Simulation summary

With r2SCAN + Kubo-Greenwood on PBEsol geometries, we obtain for randomly distributed Si_Ru substitutional defects in Ru (space group P63/mmc) (3.1 per 100 lattice sites, atoms at rest, averaged over directions) (remark: not checked against measurements) a residual resistivity of 22.8 μΩ cm and a residual resistivity per defect concentration of 7.3 μΩ cm per % of sites.
With PBEsol ΔSCF on r2SCAN+rVV10 geometries, we obtain for an F atom (in CF; bonded to C) of reacted CF2 (split into CF (on Al and O) and F (on Al)) on bare α-Al2O3(0001) (coverage 0.73 per nm²) (remark: not checked against measurements; other products may be lower) a core-level F 1s binding-energy shift (relative to F bonded to C in gaseous CF2) of -2.90 eV.
Calculations on wurtzite-structure GaN with 4.17% of its cation sites occupied by B ((0001) film at +2% biaxial strain, one quasi-random Ga46B2N48 cell, single domain) with r²SCAN (remark: the same calculation in r2SCAN+rVV10 missed its lab check) yield a piezoelectric constant d33,f of a clamped film (along its normal) of 2.51 pm/V.
With rev-vdW-DF2//r2SCAN+rVV10, we obtain for SiMe3(NHSiMe3) adsorbed on bare anatase TiO2(101) (coverage 0.52 per nm², intact) (remark: not checked against measurements) an adsorption energy (negative if bound) of -0.83 eV.
With CCSD(T)//ωB97X-D3(BJ), we obtain for cleavage of the GeCl–I bond in gas-phase GeClI (remark: not checked against measurements) a bond dissociation energy at 0 K of 2.69 eV.
With LC-ωPBE-D3(BJ)/SMD//B3LYP-D4, we obtain for the aqueous oxidation of the Si-H bond of Si-H at a corner of a ten-atom cage cut from silicon and capped with H, as on a (111) face (a cluster model of silicon) by HO2⁻ (3 further explicit waters, etchant at 1 mol/L, multistep oxidation) (remark: this method missed its lab check) a Gibbs energy of the reactant complex relative to the separated reactants (25 °C) of 15.6 kJ/mol, a Gibbs energy of the first transition state relative to the separated reactants (Si-O forms, 25 °C) of 38.3 kJ/mol, a Gibbs energy of the intermediate relative to the separated reactants (adduct, 25 °C) of 32.2 kJ/mol, a Gibbs energy of the second transition state relative to the separated reactants (H-O forms, Si-H breaks and O-O breaks, 25 °C) of 114.4 kJ/mol and a Gibbs energy of the product complex relative to the separated reactants (25 °C) of -409.8 kJ/mol.
With HSE, we obtain for Ta on the W site in 2H-WS2 (space group P63/mmc) (with the pure elements as reservoirs) (remark: a hybrid suits this metal reservoir poorly; not checked against measurements) a formation energy with Fermi level in mid gap of -1.55 eV, a most stable charge with Fermi level in mid gap of -1 e, a formation energy with Fermi level at valence band top (charge 0) of -0.89 eV and a formation energy with Fermi level at valence band top (charge -1) of -0.76 eV.
With B2GP-PLYP-D3(BJ)//ωB97X-D3(BJ), we obtain for the reaction NFCl2(g) + e⁻ → NFCl⁺(g) + Cl⁻(g) + e⁻ (remark: not checked against measurements) a thermochemical threshold energy at 0 K of 8.60 eV.
Calculations on grain boundary diffusion of In along the Σ5 (210)[001] symmetric tilt grain boundary in fcc Cu with RPBE (remark: the same calculation in r2SCAN missed its lab check) yield a segregation energy from its most stable site in bulk Cu (negative if bound) of -0.80 eV.
Calculations on the reaction CNH2* → NH2* + C* on Ni/Si-terminated NiSi(111) with r2SCAN+rVV10//rev-vdW-DF2 (remark: not checked against measurements; the surface itself rearranges) yield a reaction energy (each species adsorbed separately) of -0.61 eV.
Calculations on H bound to the Al vacancy in Mo3Al (space group Pm-3n) with RPBE on rescaled r2SCAN geometries (remark: not checked against measurements) yield a log10 of the vacancies per host atom needed to trap half of the H (100 °C) of -13.1, a log10 of the vacancies per host atom needed to trap half of the H (400 °C) of -7.5 and a log10 of the vacancies per host atom needed to trap half of the H (800 °C) of -4.9.
Calculations on an In atom (neighbours O at 2.12, 2.14, 2.16, 2.17 and 2.17 Å; nearest metal In at 3.02 Å) in melt-quenched amorphous InGaZnO4 (quench rate 270 K/ps) (defect-free, quenched sample 2) with HSE06 ΔSCF on r2SCAN geometries (remark: not checked against measurements; a learned potential made the glass) yield a core-level In 3d binding-energy shift (relative to its element's mean in the defect-free film) of 0.23 eV.
Calculations on polar orthorhombic (Pca21) ZrO2 with Sc on 6.25% of the cation sites and compensating vacancies on 1.56% of the O sites ((111) film at +3% biaxial strain, one quasi-random Zr30Sc2O63 cell, uniform polarization reversal with oxygen crossing the cation planes, through Pbcm) with GGA-PBEsol (remark: not checked against measurements; the polar phase is strongly distorted) yield a switching barrier of 157.7 meV per formula unit, an energy of the reversed state relative to the start, with the dopants left in place of -5.0 meV per formula unit and a spontaneous polarization (half the charge switched along c) of 75.4 μC/cm².
With HSE, we obtain for substitutional Hf on an In site with added H near the amorphous HfO2/amorphous In2O3 interface (3.0 Å into the amorphous In2O3 from interface 1) (remark: one site in one model) a net spin moment (charge state +4) of 0.00 μB.
With rev-vdW-DF2, we obtain for the band of the rock of CH3 bonded to Si (mixed with the antisymmetric Si-C stretch of CH3 bonded to Si; the 2nd highest in wavenumber of 3 such; 2 modes per cell) at the reacting site after the step O-H* + SiMe3(OEt) → O-SiMe3* + EtOH on amorphous SiO2 with 4.1 OH per nm² (1.5 nm² cell) (remark: such values missed their lab check in r2SCAN+rVV10; one small patch, and a learned potential made the glass; the product may have lower forms) a harmonic wavenumber (intensity-weighted mean) of 751 cm-1.
Calculations on NH3* + F* → NH2* + HF* over the Al-terminated γ-TiAl (110) surface with r2SCAN+rVV10//rev-vdW-DF2 (remark: not checked against measurements; the slab's lower magnetic state isn't used) yield a reaction energy (each species adsorbed separately) of 1.16 eV.
With LDA, we obtain for wurtzite-structure Al0.75Sc0.25N with 4.17% of its cation sites occupied by Y (stress-free, one quasi-random Al34Sc12Y2N48 cell) a static permittivity perpendicular to c (at fixed strain) of 9.76 and a static permittivity along c (at fixed strain) of 13.12.
Calculations on an O atom (bonded to 3 In and 1 Zn; 3.23 Å from the defect) at interstitial H (charge -1; as a hydroxyl; nearest metals In at 2.6 Å, In at 2.7 Å, In at 2.7 Å, Zn at 2.8 Å and Ga at 2.9 Å) in amorphous In-Ga-Zn-O (In:Ga:Zn = 5:1:6) with r²SCAN (remark: not checked against measurements; a learned potential made the glass; metals trap two of the electrons, and in HSE06 such forms are almost never as stable as charge +1; includes a lasting rearrangement of the glass; without the cell's charged background, about 0.2 eV higher per unit of positive charge; with the core hole its sign may differ) yield an initial-state O 1s binding-energy shift (relative to its element's mean in the defect-free film) of 0.41 eV and an initial-state O 1s binding-energy shift (relative to the same atom without the defect) of -0.20 eV.
Calculations on hydroxylated monoclinic HfO2(-111), with 2.3 terminal OH and 2.3 bridging OH per nm² with r2SCAN+rVV10 (remark: a thin slab's edges, which may be those of its other face) yield a valence band maximum relative to the vacuum level of -7.00 eV and a conduction band minimum relative to the vacuum level of -2.17 eV.
With optB88-vdW//rev-vdW-DF2, we obtain for CH2C(C)CH2* → CH2C(C)CH* + H* on the Al-terminated RuAl(100) surface (remark: the same calculation in rev-vdW-DF2 missed its lab check) an activation barrier from the adsorbed reactant of 1.94 eV.
With r²SCAN, we obtain for F on the N site in GaN (in its lowest form at each charge) (remark: not checked against measurements) a lowest principal value of the elastic dipole (positive if it expands the crystal) (charge +2, Fermi level at the valence band top) of 4.1 eV, a middle principal value of the elastic dipole (positive if it expands the crystal) (charge +2, Fermi level at the valence band top) of 10.7 eV and a highest principal value of the elastic dipole (positive if it expands the crystal) (charge +2, Fermi level at the valence band top) of 10.7 eV.
With one-shot HSE06 on r2SCAN+rVV10 orbitals and geometries, we obtain for a free-standing (11-20)-cut membrane of corundum-structured Ga2O3 (R-3c) comprising 6 cationic layers (indexed on a 5.0 × 5.0 × 13.4 Å cell, with 2 HF taken up on each face per 39 Å² cell) (remark: not checked against measurements) a surface energy (mean of both faces, relative to the crystal and free HF at 0 K) of -0.04 J/m², an energy relative to the bulk β (C2/m) phase and free HF at 0 K of 64.5 meV per cation, an energy of the crystal that it was cut from relative to the bulk β (C2/m) phase of 72.4 meV per cation and an energy change from the bare film (per HF taken up, negative if favorable) of -1.765 eV.
With HSE, we obtain for N on the O site next to an Y-site vacancy in cubic Y2O3 (space group Ia-3) (in its lowest form at each charge) (remark: the supercell may bias an open shell's anisotropy; not checked against measurements) a lowest principal value of the elastic dipole (positive if it expands the crystal) (charge +1, Fermi level at the valence band top) of -5.2 eV, a middle principal value of the elastic dipole (positive if it expands the crystal) (charge +1, Fermi level at the valence band top) of 2.6 eV and a highest principal value of the elastic dipole (positive if it expands the crystal) (charge +1, Fermi level at the valence band top) of 3.6 eV.
With rev-vdW-DF2, we obtain for Rh(cyclo[C(CHCH3)CHCHCHCH])(cod) adsorbed on Rh(111) (cod: 1,5-cyclooctadiene) (remark: some starts fell apart, so it may be short-lived) a net Bader charge on the adsorbate of 0.01 e, a work function change on adsorption (one adsorbate per 1.57 nm²) of -1.28 eV and a highest harmonic wavenumber of the adsorbate of 3059 cm-1.